Computed values

Task: estimate the DFT (LDA) result for polar orthorhombic Hf0.5Zr0.5O2 with Ge substituting for 18.8% of the cations (stress-free, one Hf13Zr13Ge6O64 SQS, monodomain, 1 = long axis, 3 = polarization direction with fluorite as the nonpolar reference) (remark: not checked against measurements).
Answer: elastic constant C11 257 GPa, elastic constant C22 348 GPa, elastic constant C33 377 GPa, elastic constant C23 139 GPa, elastic constant C13 92 GPa and elastic constant C12 113 GPa

Task: estimate the r2SCAN+rVV10 result for wurtzite GaN with Zn on 8.33% of the cation sites and Si on 8.33% of the cation sites ((0001) film at -2% biaxial strain, one quasi-random Ga40Zn4Si4N48 cell, single domain) (remark: not checked against measurements).
Answer: elastic constant C11 394 GPa, elastic constant C12 166 GPa, elastic constant C13 109 GPa, elastic constant C33 439 GPa and elastic constant C44 91 GPa

Task: estimate the DFT-HSE06 result for polar orthorhombic (Pca21) ZrO2 with Y on 12.5% of the cation sites, Ge on 6.25% of the cation sites and compensating vacancies on 3.12% of the O sites (stress-free, one quasi-random Zr26Y4Ge2O62 cell, single domain, axis 1 the long one and 3 along the polarization as counted from fluorite) (remark: not checked against measurements; the polar phase is strongly distorted).
Answer: elastic constant C11 292 GPa, elastic constant C22 367 GPa, elastic constant C33 360 GPa, elastic constant C23 117 GPa, elastic constant C13 89 GPa and elastic constant C12 112 GPa

Q: What does DFT-r2SCAN give for cation-deficient wurtzite Al0.83Sc0.17N with 2.08% of cation sites vacant to compensate O on 6.25% of anion sites (σ = 0, monodomain, single SQS configuration, Al39Sc8N45O3) (remark: not checked against measurements)?
A: The elastic constant C11 is 338 GPa, the elastic constant C12 is 139 GPa, the elastic constant C13 is 119 GPa, the elastic constant C33 is 265 GPa and the elastic constant C44 is 107 GPa.